Computed values

[HSE06 hybrid DFT] cubic BN, vacancy–hydrogen complex (v_B–H_i), charge-state-specific ground-state geometry (remark: it may have changed its form; not checked against measurements): formation energy relative to the unstrained crystal at -2% biaxial strain in the (001) plane, most stable orientation, defect charge -1, Fermi energy at the valence band edge = -52 meV
[HSE06 hybrid DFT] Si, nitrogen–tin complex (N_Si–Sn_Si), charge-state-specific ground-state geometry (remark: it may have changed its form): formation energy relative to the unstrained crystal at -2% biaxial strain in the (001) plane, most stable orientation, defect charge -1, Fermi energy at the valence band edge = -462 meV
[HSE06 hybrid DFT] 3C-CSi in F-43m, phosphorus–vacancy complex (P_Si–v_C), charge-state-specific ground-state geometry (remark: it may have changed its form; not checked against measurements): formation energy relative to the unstrained crystal at -2% biaxial strain in the (001) plane, most stable orientation, defect charge +1, Fermi energy at the valence band edge = -254 meV